{"compound": "Mg2HgZn3S6", "space_group": "Cm", "system": "antimony-on-zinc substitution (SbZn) (site 3 of 3), 1/9 substitution", "method": "r2SCAN", "cell length a [angstrom]": 14.59, "lattice constant b [angstrom]": 3.978, "lattice parameter c [angstrom]": 9.516, "average distance from the impurity site to the 4 nearest atoms [angstrom]": 2.763, "relative variation of the volume per atom [%]": 2.686}
{"compound": "Na2Al2SSe3", "space_group": "C2", "method": "r2SCAN", "cell length a [angstrom]": 11.35, "lattice constant b [angstrom]": 6.559, "lattice parameter c [angstrom]": 6.482}